Simulation summary

Within HSE06 on r2SCAN+rVV10 geometries, a freestanding ZrO2 membrane with (001) faces and 6 cation layers, derived from the polar oIII polymorph (Pca2_1) (polar axis ∥ c, biaxial strain ε = +1.5%, uncapped, P+ and P− faces as in the as-cut film) (remark: not checked against measurements; the film left that phase as it relaxed, and what it became depends on the search; the k-mesh can miss a band edge) is found to have a P+ surface electron affinity of 2.92 eV and an electron affinity E_vac − E_C on the side with negative bound polarization charge of 2.92 eV. Within DD-PBE0 on HSE06 geometries, a defect pair of Si-site vanadium and a Si antisite on the C site in 4H-SiC (4H polytype, charge 0, spin 1/2, on the quasi-cubic site of C and the quasi-cubic site of Si, about C1 symmetry, nucleus: Si with 4 C at 1.86 to 1.94 Å, 2.68 Å from the atom with the most spin) is found to have a Voronoi atomic spin population ρ of 0.015 electrons. Cu on Ge's site in diamond-cubic Ge in Fd-3m (at the measured lattice, charge 0, spin 1/2, about Cs symmetry, nucleus: Ge with 4 Ge at 2.45 to 2.46 Å, 6.17 Å from the atom with the most spin, mean of 2 alike) was studied in HSE06 (remark: probably depends on the cell's size; sensitive to the k-mesh), where its Voronoi atomic spin population ρ equals 0.031 electrons, its integrated s spin density inside the atomic PAW sphere equals 0.001 electrons, its net p-electron spin within the atom's projector augmented-wave sphere equals 0.018 electrons and its d contribution to the site's PAW-sphere spin magnetisation equals 0.001 electrons. H2 adsorbed on Ru(10-15) precovered with 2.4 acac per nm² (1.69 nm² cell, acac: acetylacetonate) was studied in rev-vdW-DF2 (remark: it may split as it lands), where its net Bader charge of the adsorbate equals 0.00 e, its change in surface work function after adsorption equals 0.12 eV and its harmonic ν_max of the adsorbate equals 2546 cm^-1. Within LAK with a full core hole on r2SCAN geometries, an O atom (neighbours In at 2.08 Å (which has 6 O), In at 2.09 Å (6 O), In at 2.16 Å (6 O)) in amorphous In-Ga-Zn oxide (In:Ga:Zn = 2:1:1) (defect-free, quenched sample 8, 1 eV broadening, energy scale calibrated to ZnO's measured peak) (remark: not checked against measurements; a learned potential made the glass) is found to have a cross section at the 1st of 2 maxima in the O K-edge NEXAFS spectrum of 1.01 Mb and a cross section at the 2nd of 2 maxima in the O K-edge NEXAFS of 0.76 Mb. the reaction SiHCl3* → SiHCl2* + Cl* on Ni-terminated δ-Ni2Si(100) (axes b < a < c) precovered with 13.4 Si per nm² (surface cell area 1.05 nm²) was studied in harmonic transition-state theory on RPBE//rev-vdW-DF2 (remark: the reactant is unbound in this method, so this means little), where its log10 of the forward rate constant in s⁻¹ at 200 °C equals 5.3, its log10 of the forward rate constant in s⁻¹ at 300 °C equals 6.5 and its log10 of the forward rate constant in s⁻¹ at 400 °C equals 7.4. Within binary-encounter-Bethe (BEB) theory on G0W0 levels//ωB97X-D3(BJ), gaseous Al(nBu)Cl2 (name: butyldichloroaluminium) (remark: not checked against measurements) is found to have an electron energy at the peak of the ionisation cross section of 70 eV. Within LDA on r2SCAN+rVV10 geometries, an unsupported w-AlN(0001) film (P6_3mc, 2 cation layers) (2×2 cell, adsorbates: OH⁻ (positive face) and H⁺ (negative face), coverage 3 per 33 Å² on each face) (remark: not checked against measurements; it may have no barrier to the lower form; sensitive to the arrangement of H; only metastable) is found to have an electron potential energy in vacuum outside the positive polar surface minus that outside the negative one of 2.11 eV. An O atom (bonded to 1 Al at 1.76 Å and 2 In at 2.00 to 2.15 Å; 4.5 Å from the defect's centre; 2.0 Å into the amorphous InGaZnO4 from the interface) at an O vacancy with added 2 Cl (charge +2; 1.2 Å into the amorphous InGaZnO4 from the interface) in a stack of all-amorphous Al2O3-on-InGaZnO4 stack was studied in PBEsol ΔSCF on HSE06 geometries (remark: atoms' shifts narrowly missed their lab check; one small model of the interface; includes a wider rearrangement of the stack), where its O 1s BE shift (reference: mean peak position inside the amorphous InGaZnO4, defect absent) equals -0.28 eV, its initial-state O 1s CLS vs. the mean line of the defect-free a-InGaZnO4 interior equals -0.77 eV and its total minus initial-state O 1s BE shift, both measured from the mean line inside the amorphous InGaZnO4 with the defect absent equals 0.49 eV. Within PBEsol on HSE06 geometries, a defect pair of Ge-site Si and O-site F (SiGe–FO) in quartz-type GeO2 (charge 0, spin 1/2, about C1 symmetry, nucleus: O with 2 Ge at 1.74 to 1.77 Å, 1.77 Å from the atom with the most spin) (remark: this charge is never the stable one) is found to have a ¹⁷O Fermi contact term of -80.9 MHz, an electron–nuclear dipolar coupling constant T for ¹⁷O (A∥ = A_iso + 2T) of -18.8 MHz, a ¹⁷O quadrupole coupling constant of -6.61 MHz and a Voronoi atomic spin population ρ of 0.120 electrons. The recoil ejection of AlF from the surface of fluorinated α-Al2O3(0001), with 15.3 bridging F per nm², then modified (O replaced by 2 F: 0.7 per nm²) (one trajectory at a recoil energy of 13.75 eV, collective outward-normal kick to AlF including bridging ligands, 2 Al-O, 3 Al-F and 1 F-Al surface bonds, Al 3.50 Å below the highest atom, 1.37 nm² cell, 0 K, departing species defined as the kicked atoms and any ligands hanging on them, excluding any that split off) was studied in r2SCAN molecular dynamics (remark: may be off, as the trajectory didn't conserve energy well), where its normal kinetic energy of the departing fragment at 7.26 fs equals 11.01 eV, its normal kinetic energy of the departing fragment at 15.51 fs equals 7.12 eV, its normal kinetic energy of the departing fragment at 25.51 fs equals 5.00 eV, its normal kinetic energy of the departing fragment at 38.58 fs equals 3.29 eV, its normal kinetic energy of the departing fragment at 52.34 fs equals 2.32 eV and its normal kinetic energy of the departing fragment at 67.35 fs equals 3.14 eV. Zr on Sc's site next to interstitial H in cubic Sc2O3 in Ia-3 (in its lowest form at each charge) was studied in HSE06 (remark: the pair may not be bound; not checked against measurements), where its transition level (0/+2) above E_v equals 3.46 eV, its dε(+2/0)/dP, referenced to the VBM equals -3 meV/GPa and its d[E_C − ε(+2/0)]/dP equals 12 meV/GPa. Within HISS, O-site Se (SeO) in cubic In2O3 (total magnetic moment 0 μB for q = +6 and 1 μB for q = +5) (remark: it has rearranged away from the named sites; one charge is never the lowest (negative U); an unsure charge correction; one vibration describes it poorly; from an extrapolated curve; such barriers missed their lab check, and real ones can be far lower) is found to have a classical e⁻ capture barrier (CCD curve crossing, q_initial = +6) of 0.05 eV and an activation barrier for capture of an electron at charge +6, Marcus model of 0.05 eV. Cl_Se-doped wurtzite CdSe (P63mc, 1.39% of Se sites, 2.4×10²⁰ cm⁻³) (without spin-orbit coupling, r2SCAN+rVV10 cell size and shape kept as before doping, periodically spaced neutral dopants) was studied in r²SCAN (remark: not checked against measurements), where its rms electron–impurity matrix element times supercell volume at momentum transfer 0.30 Å⁻¹, 0.56 eV from the band edge equals 120 eV Å³. Within r²SCAN, a pair of N atoms occupying interstitial sites in Co in #225 (108-site supercell, N–N distance 4.96 Å, no shared host neighbors, each N coordinated by 6 Co) is found to have a V_rel(pair) − ΣV_rel(isolated defects) of -0.6 Å3, a maximum host-atom displacement of 0.12 Å, a q_Bader(N) of -1.21 e and a shortest nitrogen-cobalt distance of 1.86 Å. Mn substituting for Si at the coincidence interface of tetragonal MoSi2(110) with N-terminated TiN(111) (one solute atom per 0.71 nm², matched at 4:9 surface cells, rotated by 0.1°, TiN strained by 0.9% and 0.6%) was studied in GGA-PBEsol (remark: not checked against measurements; an idealized interface, with no sites tried inside the TiN; the solute relaxes over 1 Å off that site), where its segregation energy at the most stable site, relative to a substitutional site in bulk MoSi2 (negative = favorable segregation) equals -1.44 eV. The etch reaction CuCl2(s) + 2 SMe2(g) → CuCl2(SMe2)2(g) of bulk crystalline CuCl2 in C2/m was studied in HSE06-D3(BJ)//r2SCAN+rVV10 (remark: only r2SCAN+rVV10 has a lab check's verdict), where its total reaction energy per atom removed equals -0.02 eV. Si3Ge (P-4m2) with Ti on 2.08% of the Si sites (7.5×10²⁰ cm⁻³) (ordered alloy, periodic array of neutral dopants, site beside 2 Si and 2 Ge, at the undoped r2SCAN lattice, no spin-orbit coupling) was studied in LAK on r2SCAN geometries (remark: not checked against measurements; other states lie between the host-like edges), where its calculated lowest unoccupied minus highest occupied band energy in the doped supercell over the k-point set equals 0.989 eV. A surface Ga atom (bonded to 3 As, and to N of the adsorbate; 0.2 Å below the adsorbate-free surface's top heavy atom; one of 2 alike) beside intact adsorbed Zr(NMe2)4 on clean GaAs(110) surface (adsorption density 0.74 nm⁻²) was studied in r2SCAN on r2SCAN+rVV10 geometries, where its ground-state QTAIM charge of Ga equals 0.85 e and its Bader charge of Ga with the core hole (hole charge included) equals 0.82 e. the reaction Al(N(CH3)2)2(Me-amd)* → Al(N(CH3)2)(Me-amd)* + N(CH3)2* on Al-terminated NiAl(100) (Me-amd: N,N'-dimethylacetamidinate) was studied in harmonic transition-state theory on rev-vdW-DF2 (remark: this method missed its lab check on barriers; the barrier may be far too high, as the path may not begin at the reactant's lowest pose; no saddle, as the path falls straight to the products), where its log10 of the forward rate constant in s⁻¹ at 200 °C equals 4.9, its log10 of the forward rate constant in s⁻¹ at 300 °C equals 6.3, its log10 of the forward rate constant in s⁻¹ at 400 °C equals 7.3, its 300 °C reverse rate constant per site at unit coverages, log10(k/s⁻¹) equals 5.2 and its reactive sticking coefficient at 300 °C (log10) equals 0.0. the aqueous-phase conversion of [Ru(C2H8N2)2(H2O)2]³⁺ to [Ru(C2H8N2)3]³⁺ by uptake of neutral C2H8N2 and loss of 2 H2O (ligand, in any protonation state: ethylenediamine) was studied in PBE0-D3(BJ)/SMD//B3LYP-D4 with no outer waters (remark: the same calculation in ωB97M-V/SMD missed its lab check; the method's mean absolute error on like measurements is 10.0 log units), where its common logarithm of the equilibrium binding constant at 25 °C equals 21.8. the reaction Ir(MeCp)(chd)* → Ir(cyclo[CH2CHCHCHCHCH])(MeCp)* + H* on Ir(211) (chd: 1,3-cyclohexadiene) was studied in harmonic transition-state theory on optB88-vdW//rev-vdW-DF2 (remark: the same calculation in rev-vdW-DF2 missed its lab check on barriers; an adsorbate's ring lies on the surface, and has nearly left its metal; DFT didn't follow the whole path), where its log10 of the forward rate constant in s⁻¹ at 200 °C equals 2.0, its log10 of the forward rate constant in s⁻¹ at 300 °C equals 3.8 and its log10 of the forward rate constant in s⁻¹ at 400 °C equals 5.1. Within r2SCAN+rVV10, the etch step ClF3(g) → ClF2 (near the surface, with no covalent bond to it) + F (on 1 Se), where the ClF2 is held as an anion (ClF3 breaking its Cl-F bond) on monolayer MoSe2 (1.51 nm² surface cell) is found to have a Δμ_z per cell (TS − initial surface, z pointing out of the surface) of -0.41 e Å and a change in surface-normal dipole per cell with products adsorbed vs. the pre-reaction surface (outward positive) of -1.14 e Å. The reaction Hf(acac)3* + F* → Hf vacancy + HfF(acac)3(g) at a top Hf atom (originally bonded to 6 F) on HfF4(-111) (1.78 nm² cell) was studied in ωB97M-V//r2SCAN+rVV10 (remark: not checked against measurements; a state may be metastable), where its ΔE_des of the etch product equals 3.53 eV. the reaction Al(dmap)Cl* → AlCl* + dmap* on Al/Cu-terminated θ-CuAl2(101) (dmap: 1-dimethylamino-2-propoxide) was studied in RPBE//rev-vdW-DF2 (remark: this method puts whole depositions too far uphill), where its reaction energy with each species adsorbed separately equals 0.64 eV. The Ti–Ti solute pair (both atoms on Al lattice sites) in RuAl in #221 (CsCl structure, 108-atom host supercell) was studied in r²SCAN, where its Ti–Ti interatomic distance (most energetically favourable geometry identified) equals 4.24 Å. Ba on Zr's site in HfZrO4 in P21 (an ordered alloy) was studied in r²SCAN (remark: this charge state isn't settled), where its net atomic charge of Ba from Bader analysis, defect charge state +4 equals 1.58 e, its net atomic charge of Ba from Bader analysis, defect charge state +3 equals 1.59 e, its net atomic charge of Ba from Bader analysis, defect charge state +2 equals 1.57 e and its net atomic charge of Ba from Bader analysis, defect charge state +1 equals 1.57 e. Within ωB97M-V/SMD//B3LYP-D4 with no outer waters, Pb(C4H5O6)(H2O)4⁺ (aq) (roughly square pyramidal, singlet, ligand bound by 1 carboxyl O, protonated at alcohol O ×2 and carboxyl O; ligand, in any protonation state: L-tartrate) is found to have a Pb IAO atomic charge of 1.36 e, an IAO charge on the (2R,3R)-tartrate ligand of -0.68 e, a mean IAO partial charge on the H₂O ligands of 0.08 e and a highest IAO charge on any H atom of 0.428 e. N* on Mo(110) with 1.7 pre-adsorbed C6H6* per nm² (surface cell area 1.75 nm²) was studied in optB88-vdW//rev-vdW-DF2 (remark: the same calculation in rev-vdW-DF2 missed its lab check on clean surfaces), where its E_form using NH3 gas and H2 gas as references equals -1.09 eV. An O atom (bonded to 1 In, 1 Ga and 1 Zn; 3.71 Å from the defect) at interstitial H (charge -1; as a hydroxyl; nearest metals In at 2.6 Å, In at 2.6 Å, Ga at 2.7 Å, In at 2.7 Å and Ga at 3.0 Å) in a-InGaZnO (In:Ga:Zn = 3:2:1) was studied in LAK on r2SCAN geometries (remark: such values missed their lab check; a learned potential made the glass; it may ionize in a larger cell; metals trap two of the electrons, and in HSE06 such forms are almost never as stable as charge +1; the sign means little, as η is near 1), where its ¹⁷O QCC (C_Q) equals -3.13 MHz. Within r2SCAN+rVV10, the etch step CHF3(g) → CHF2 (on 1 O and 1 Ti) + F (on 1 Ti) (CHF3 breaking its C-F bond) on bare tetragonal SrTiO3(001), TiO2-ended (1.21 nm² cell) (remark: not checked against measurements) is found to have an E_ads of the reactant prior to reaction (more negative = stronger binding) of -0.64 eV and an energy of reaction, separated reactants to product of -2.37 eV. gaseous GaMe2(hmds) (name: (bis(trimethylsilyl)amido)dimethylgallium) was studied in B2GP-PLYP-D3(BJ)//ωB97X-D3(BJ), where its IP_vert equals 8.32 eV.